Calculated properties

compound & symmetry & system & functional & result \\
\hline
tetragonal Ba2Ca2Sb2O & I4/mmm, No. 139 & - & SCAN & cell volume per atom 30.3 A^3/atom \\
trigonal HfZnP & P3, No. 143 & - & r²SCAN+rVV10 & E_f -0.88 eV atom⁻¹ \\
TaMo2GaB4 & Pmmm & - & r2SCAN meta-GGA & E_f -0.49 eV atom⁻¹ \\
cubic ZrPtGe & F-43m, No. 216 & - & r2SCAN meta-GGA & calculated bandgap energy 1.34 eV \\
hexagonal VMnSi & P-62m, No. 189 & - & r2SCAN meta-GGA & largest atomic magnetic moment 2.54 Bohr magnetons; μ_0M_s 0.00 T; magnitude of the spin polarization at the Fermi level 0.00 % \\
Mg2V3S5 & C2/m & - & r2SCAN meta-GGA & largest atomic magnetic moment 2.32 Bohr magnetons; μ_0M_s 0.00 T; lowest energy among non-FM spin configurations, referenced to FM -183 meV per magnetic atom \\
monoclinic BiRhRuO6 & Cc, No. 9 & - & r2SCAN meta-GGA & ρ 8.03 g cm⁻³; energy relative to the most stable decomposition products 31 meV/atom; cohesive energy (E_coh) 4.54 eV atom⁻¹; DOS(EF) 0.15 per eV per atom \\
monoclinic Mn2HfTe4 & P2/m, No. 10 & - & r²SCAN+rVV10 & G 29 GPa; Young's modulus E 72 GPa \\
(1 1 0)-oriented orthorhombic Nb10V14InSn7H2 surface & Cmmm, No. 65 & - & r2SCAN meta-GGA & surface energy per unit area 1.84 J/m2 \\
triclinic Fe9(OH)27·5H2O & P1, No. 1 & - & r²SCAN+U+rVV10 & calculated bandgap energy 2.16 eV \\
TiNb3VTe2Se6 & P63/mmc & (0001) surface & DFT (PBEsol) & surface energy per unit area 0.70 J/m2 \\
monoclinic CoMnO3(OH) & Pm, No. 6 & - & HSE06 hybrid DFT & calculated bandgap energy 2.55 eV \\
tetragonal Sr2MnCrAsO3 & P4/nmm, No. 129 & - & r2SCAN meta-GGA & cell volume per atom 15.7 A^3/atom \\
YMgAuO3 & P63mc & - & r2SCAN meta-GGA & cell volume per atom 14.8 A^3/atom \\
monoclinic CaAgCuCl4 & P2_1/c, No. 14 & - & r2SCAN meta-GGA & energy relative to the most stable decomposition products 20 meV/atom; cohesive energy (E_coh) 3.52 eV atom⁻¹ \\
orthorhombic lanthanum vanadite & Pnma, No. 62 & - & HSE06 hybrid DFT & average altermagnetic splitting ⟨ΔE⟩ from HSE06 0.011 eV \\